CuGaSTe (I2₁2₁2₁, orthorhombic) was studied in PET-MAD-S 1.6 (machine-learned potential), where its ΔEf equals -0.49 eV per atom.